* beta-trisilicon tetranitride in P6₃/m, C–Al defect pair (C_Si–Al_Si), net spin 1 μB at charge 0 and 0 μB at charge -1, in a metastable form at charge -1: r2SCAN meta-GGA (remark: such barriers missed their lab check, and real ones can be far lower) activation barrier for capture of a hole at charge -1, Marcus model 0.03 eV
* bare β-Ga2O3(010), surface O atom (bonded to 3 Ga, and to Al of the adsorbate; 0.1 Å above the adsorbate-free surface's top heavy atom) beside reacted AlMe2(OiPr) (split into C4H10AlO (on Ga and O) and CH3 (on Ga)), coverage 0.73 per nm²: HSE06 ΔSCF on r²SCAN+rVV10 geometries (remark: its lab check passed, but had no case like this; the surface is metastable, as it has a lower form; other products may be lower) O 1s binding energy (referenced to the vacuum level of the adsorbate-free surface, calibrated to one measured line) 536.35 eV, binding energy offset of the oxygen 1s photoemission peak from the substrate's own peak 0.06 eV
* gaseous Mn(CF3)(CO)5, name: pentacarbonyl(trifluoromethyl)manganese: binary-encounter-Bethe (BEB) theory on G0W0 levels//ωB97X-D3(BJ) (remark: not checked against measurements) Maxwellian electron-impact ionization rate coefficient at T_e = 2 eV 3e-16 m³/s, Maxwellian electron-impact ionization rate coefficient at T_e = 3 eV 2.5e-15 m³/s, Maxwellian electron-impact ionization rate coefficient at T_e = 5 eV 1.8e-14 m³/s, Maxwellian electron-impact ionization rate coefficient at T_e = 10 eV 1.2e-13 m³/s
* amorphous indium-gallium oxide (1:1 In:Ga), O atom (bonded to 3 In; 3.82 Å from the defect) at an O vacancy holding one H (charge +1; as H on metal; the missing O was bonded to 1 In and 2 Ga; nearest metals Ga at 1.6 Å, In at 2.1 Å, Ga at 2.1 Å, In at 3.5 Å and Ga at 3.7 Å): r2SCAN meta-GGA (remark: such values missed their lab check; a learned potential made the glass) C_Q(¹⁷O) 5.05 MHz, η_Q 0.78
* the reaction cyclo[CH(O)CHCHCHCH]* → CHCHCHCHCHO* on Pt(111): rev-vdW-DF2 (remark: not checked against measurements) reaction energy for separately adsorbed reactants and products -0.12 eV
* Sr/Sn co-substituted wurtzite GaN with cation-site fractions of 16.7% Sr and 16.7% Sn, stress-free, one quasi-random Ga32Sr8Sn8N48 cell: r²SCAN+rVV10 (remark: the gap is narrow, which makes responses unsure) effective polar phonon frequency perpendicular to the c axis 463 cm⁻¹, ω_eff,∥ of the polar phonons (∥ c) 384 cm⁻¹
* reaction (MeCp)* → cyclo[C(CH2)CHCHCHCH]* + H* on Si-terminated ZrSi2(021) (axes c < a < b): RPBE//rev-vdW-DF2 activation barrier relative to the adsorbed reactant 1.31 eV
* EtSH adsorbed on hydroxylated MgO(111), with 13.1 bridging OH per nm², coverage 1.09 per nm², intact: r²SCAN+rVV10 (remark: not checked against measurements) electronic adsorption energy ΔE_ads, exothermic negative -0.45 eV
* interfacial diffusion of F at the Rh(111)/TaN(0001) coincidence interface with N-terminated WC-type TaN, matched at 16:13 surface cells, rotated by 13.9°, TaN strained by 1.5% and 1.5%: DFT (PBEsol) (remark: the same calculation in r2SCAN missed its lab check; an idealized interface; some host atoms leave their sites in the lowest form; the defect probably lies lower away from the interface) minimum activation energy over directions, referenced to bulk diffusion 0.05 eV, ΔQ + E_seg for the direction of lowest activation energy, with ΔQ = Q_gb − Q_bulk -1.76 eV
* amorphous In-Zn oxide (In:Zn = 5:1), O atom (bonded to 3 In; to 4 In without the defect; 3.05 Å from the defect) at an O vacancy (charge +2; the missing O was bonded to 1 In and 2 Zn; nearest metals In at 2.2 Å, Zn at 2.3 Å, Zn at 2.5 Å, In at 3.2 Å and In at 3.7 Å): HSE06 on r²SCAN geometries (remark: such values missed their lab check; a learned potential made the glass) C_Q(¹⁷O) -4.16 MHz
* amorphous indium-gallium oxide (1:5 In:Ga), O atom (neighbours Ga at 1.81 Å (which has 4 O), Ga at 1.92 Å (3 O), In at 2.12 Å (5 O); 2.17 Å from the defect) at an O vacancy (charge 0; the missing O was bonded to 4 Ga; nearest metals Ga at 1.3 Å, Ga at 1.6 Å, Ga at 2.3 Å, Ga at 2.3 Å and Ga at 3.4 Å), 1 eV broadening, energy scale calibrated to ZnO's measured peak: r²SCAN with half a core hole (remark: such values missed their lab check; a learned potential made the glass) O K-edge absorption onset at a cross section of 0.25 Mb 531.71 eV, spectral centroid E_c of the oxygen K-edge absorption in the range 528 to 548 eV 538.66 eV, O K-edge NEXAFS peak position (1st of 2) 535.2 eV, photon energy of O K-edge absorption peak 2 of 2 537.4 eV
* Cl-substituted anatase TiO₂ (I41/amd) ([Cl] = 4.6×10²⁰ cm⁻³, 0.781% of O sites), periodic array of neutral dopants, at the undoped r2SCAN lattice, site symmetry m, no spin-orbit coupling: LAK on r²SCAN geometries (remark: not checked against measurements; another form is close in energy, and other methods may prefer it) carrier group velocity at the Fermi surface divided by that of the pristine host band, corrected for the array's zone folding 0.96, spectral weight of the band crossing E_F after unfolding 96 %, Cl-projected weight of the band at E_F 0.1 %, projected weight of the undoped band on the atom to be replaced, at the Fermi surface 0.0 %
* (101)-oriented alpha-cristobalite SiO₂ with 4.9 Q3 Si-OH surface sites per nm², band of the Si-O stretch of OH bonded to Hf and Si (one mode per cell) at the reacting site before the step O-HfCl2(OH)* + H2O → O-HfCl(OH)2* + HCl (earlier: HfCl4 binds at O-H and loses Cl as HCl, then H2O replaces the grafted group's Cl with OH, releasing HCl), 1.6 nm² cell: r²SCAN+rVV10 d_avg of the bonds involved in the stretching mode 1.676 Å, Cartesian IFC between the bonded atoms in the bond direction 18.8 eV/Å², participation of the named motion in the band 71 %
* NbN in Fm-3m, under a constant hydrostatic tension of 2 GPa, in tension along [100], other stresses relaxed, stress and strain counted from the hydrostatic state: r2SCAN meta-GGA (remark: in r2SCAN the structure is unstable, or nearly so, even before it's strained) Cauchy stress at 1% tensile strain 5.85 GPa, Cauchy stress at 2.5% tensile strain 12.9 GPa, Cauchy stress at 5% tensile strain 21.3 GPa, Cauchy stress at 7.5% tensile strain 25.7 GPa, Cauchy stress at 10% tensile strain 28.3 GPa, Cauchy stress at 12.5% tensile strain 28.8 GPa
* amorphous Al2O3 between TaN(001) electrodes, Ta atom (bonded to 6 N at 2.15 to 2.29 Å; 2.0 Å into the electrode from the electrode's outer plane) in a stack: LAK ΔSCF on r²SCAN geometries (remark: atoms' shifts narrowly missed their lab check; one small model of the interface; the stack has a lower, rebuilt form) Ta 4f binding energy relative to gas-phase TaF₅ (solid referenced to the Fermi level, gas to the vacuum level) -12.05 eV, shift in Ta 4f binding energy from its average over the electrode's interior tantalum atoms -0.37 eV
* gaseous AlHMe, name: hydrido(methyl)aluminium: binary-encounter-Bethe (BEB) theory on G0W0 levels//ωB97X-D3(BJ) (remark: this method missed its lab check) peak total electron-impact ionisation cross-section 7.55 Å²